LAK on r²SCAN geometries gives an O atom (bonded to 1 In, 1 Ga and 2 Zn; 2.65 Å from the defect) at an O vacancy (charge +2; the missing O was bonded to 1 In, 1 Ga and 2 Zn; nearest metals Zn at 1.9 Å, Ga at 2.4 Å, Zn at 2.5 Å, In at 2.6 Å and Ga at 3.4 Å) in amorphous InGaZnO4 (remark: such values missed their lab check; a learned potential made the glass; includes a lasting rearrangement of the glass; the sign means little, as η is near 1) an electric quadrupole coupling constant C_Q of the O-17 nucleus of -2.92 MHz.